Simulation summary

When the recoil ejection of SiO from the surface of Si₀.₅Ge₀.₅(100)-(2×1) with one H on each dimer atom, then O added at 19.6 per nm² (kick along the outward normal to the group SiO as a whole with ligands that it shared with its neighbours, which has 2 Si-O, 1 Si-Ge and 1 O-Si bonds to the surface and whose Si lies 4.75 Å below the highest atom, 1.22 nm² cell at 0 K, one trajectory after a recoil of 16.37 eV) is calculated with r2SCAN molecular dynamics (remark: may be off, as the trajectory didn't conserve energy well), the kinetic energy of SiO along the surface normal at t = 6.51 fs is 13.38 eV, the kinetic energy of SiO along the surface normal at t = 13.8 fs is 8.67 eV, the kinetic energy of SiO along the surface normal at t = 22.59 fs is 5.01 eV, the kinetic energy of SiO along the surface normal at t = 36.09 fs is 2.43 eV, the kinetic energy of SiO along the surface normal at t = 54.09 fs is 1.10 eV and the kinetic energy of SiO along the surface normal at t = 87.09 fs is 0.39 eV.